Calculated properties

When ordered PbSe0.8Te0.2 [R-3m] (pressure: 2 GPa) is calculated with PET-MAD-S 1.6 (machine-learned potential), the softest optical mode frequency at q = 0 (negative if unstable) is 31.44 cm-1.

When Ta2W3Ni [R-3m] is calculated with DFT (r2SCAN), the V/N is 16.1 Å³ per atom.

We ran revTPSS on ZrTaAlC [P63mc] and found that its V/N is 15.5 Å³ per atom.

In experiments on CaTa2O6 (phase not stated), the band gap is 4.0 eV. When calcium metatantalate [Imm2] is calculated with DD-RSH-CAM, the computed electronic band gap is 5.12 eV.

We ran r²SCAN+D3(BJ) on zinc thioaluminate [P-42m] (remark: doubtful: it includes the strain energy of another functional's geometry) and found that its ΔE_f is -1.25 eV per atom.

We ran DFT-PBEsol on ordered Mg2In0.5Ga0.5AsN4 [Pm] (with the lattice vectors of Mg4InGaSb2N8) and found that its computed smallest valence-to-conduction band gap at the same k-point is 1.328 eV.

When CuPd2Sn [Fm-3m] is calculated with MS2, the computed electronic band gap is 0.00 eV.

We ran DFT-PBEsol on K2PdS2 [Cmc2_1] and found that its computed electronic band gap is 1.13 eV.

We ran mTASK on HfTiN2O [I4mm] (+1.6% biaxial strain in the (110) plane, other dimensions held) and found that its computed smallest valence-to-conduction band gap at the same k-point is 2.087 eV.

When CoAsO4 [C2/m] is calculated with MACE-MPA-0+D3(BJ) (machine-learned potential), the incompressibility is 76 GPa.

We ran r²SCAN+SOC on ordered Hf0.5Ti1.5Zn [P4mm] and found that its computed electronic band gap is 0.00 eV.

When Mg2SnPbS2Se2 [Cm] is calculated with DFT (r2SCAN), the electron band mass is 0.31 m_e.